Calculated properties

| Compound | Case | Functional | Remark | Core-level Ru 3d5/2 binding-energy shift (relative to the substrate's own line) [eV] |
|---|---|---|---|---|
| clean (110)-oriented RuAl surface | surface Ru atom (bonded to 6 Al and 4 Ru, and to C of the adsorbate; 0.1 Å above the adsorbate-free surface's top heavy atom; Ru-Al 2.54 to 2.64 Å, Ru-Ru 2.92 to 3.11 Å, Ru-adsorbate C 2.29 Å) beside reacted W(CO)6 (split into C4O4W (on Al and Ru) and 2 × CO (on Ru)), coverage 1.00 per nm² | PBEsol ΔSCF on r2SCAN+rVV10 geometries | its lab check passed, but had no case like this; other products may be lower | -0.07 |